Within HSE06 on r2SCAN geometries, 4H-SiC (P63mc) with Tl on 1.56% of the C sites (7.6×10²⁰ cm⁻³) (periodic array of neutral dopants, site beside 4 Si (hexagonal), at the undoped r2SCAN lattice, site symmetry 3m, no spin-orbit coupling) (remark: not checked against measurements; another form is close in energy, and other methods may prefer it) is found to have a doping-induced valence band edge shift (aligned at the host cores) of -0.117 eV, a VBM spectral weight of 86 %, a Tl-projected weight of the valence-band edge of 0.6 %, an exchange splitting of the valence band maximum (minority minus majority spin) of 0.011 eV, a doping-induced conduction band edge shift (aligned at the host cores) of 0.012 eV and a conduction-band-edge spectral weight after doping of 93 %.
Within PBEsol on r2SCAN geometries, Pd-site W (WPd) in Pd2Si (#189) (the lowest of the inequivalent sites, rich limits set by the pure elements or spontaneous vacancies, ignoring other compounds) (remark: not checked against measurements) is found to have a solution energy of W under Pd-rich conditions, relative to bulk W of 2.44 eV and a solution energy of W under Si-rich conditions, relative to bulk W of 1.29 eV.
gaseous GaH2(OH) (name: dihydrido(hydroxo)gallium) was studied in binary-encounter-Bethe (BEB) theory on G0W0 levels//ωB97X-D3(BJ) (remark: not checked against measurements), where its electron-impact total ionization cross section (TICS) at 12 eV equals 0.0698 Å², its electron-impact total ionization cross section (TICS) at 15 eV equals 0.716 Å², its electron-impact total ionization cross section (TICS) at 20 eV equals 1.97 Å², its electron-impact total ionization cross section (TICS) at 30 eV equals 3.72 Å², its electron-impact total ionization cross section (TICS) at 50 eV equals 5.35 Å² and its electron-impact total ionization cross section (TICS) at 70 eV equals 5.83 Å².
Within PBEsol, substitutional Co on Si sites at the (113) twin boundary of C54-TiSi2 (one solute atom per 0.72 nm², with a the shortest axis and c the longest) (remark: not checked against measurements) is found to have a solute binding energy at the most stable site relative to a substitutional site in bulk TiSi2, negative if bound of -2.61 eV.